First-principles data

| Formula | Symmetry | Theory | Result |
|---|---|---|---|
| RhIr2Zn3Ga3 | P-62m | r²SCAN | optical dielectric constant (real part, 633 nm) -1.7; imaginary dielectric function ε2(633 nm) 12 |
| Ti₂NiAl | P4/mmm, tetragonal | r²SCAN | E_f -0.38 eV per atom |
| TaNi2Ir | Cmcm | r²SCAN | DOS(EF) 0.28 per eV per atom |
| FePdTeO₆ | C2, monoclinic | r²SCAN+U | E_f -1.08 eV per atom |